Formula, System, Method, Remark, "Segregation energy from its most stable form, off the lattice sites beside an empty Co site, in bulk CoSi2 (negative if bound) (most stable site) [eV]"
Ti substituting for Co at the symmetric Σ3 [1-10] tilt grain boundary with (112) boundary plane in fluorite CoSi₂, area per solute atom of 1.04 nm², RPBE, not checked against measurements, -0.52